Calculated properties

When Y2ScAlS6 (space group No. 146) is calculated with optB88-vdW, the orientationally averaged effective hole mass (harmonic average) is 0.534 mₑ. When BaAcGaO4 (space group I4mm) is calculated with AM05, the orientationally averaged effective hole mass (harmonic average) is 1.315 mₑ. We ran r²SCAN on Zr3Mn3Co3SiGe2 (space group No. 44) and found that its orientationally averaged effective hole mass (harmonic average) is 0.466 mₑ, its highest Γ-point phonon frequency of the simulation cell is 323.9 cm⁻¹ and its ZrMnCoGe–ZrMnCoSi mixing energy (F-43m endmembers as reference) is -0.316 meV/atom. We ran r²SCAN on HfPdPb (space group No. 216) and found that its orientationally averaged effective hole mass (harmonic average) is 0.383 mₑ. We ran GGA-PBEsol on NaCu3TiS4 (space group No. 215) and found that its orientationally averaged effective hole mass (harmonic average) is 0.760 mₑ, its shear modulus (VRH average) is 13.95 GPa, its polycrystalline Young's modulus (Hill) is 38.81 GPa, its second-order elastic constant C11 is 98.15 GPa and its second-order elastic constant C12 is 39.84 GPa. When Ga2Ge2O7 (space group No. 12) is calculated with GGA-PBEsol, the orientationally averaged effective hole mass (harmonic average) is 1.877 mₑ, the shear modulus (VRH average) is 56.55 GPa, the polycrystalline Young's modulus (Hill) is 151.4 GPa, the ν_VRH is 0.338 and the vL (polycrystal) is 6.625 km/s. We ran vdW-DF3-opt1 on BaSrMg4As4 (space group No. 12) and found that its orientationally averaged effective hole mass (harmonic average) is 0.276 mₑ. We ran TM on K2HfCl4Br2 (space group No. 87) (remark: doubtful) and found that its orientationally averaged effective hole mass (harmonic average) is 1.937 mₑ.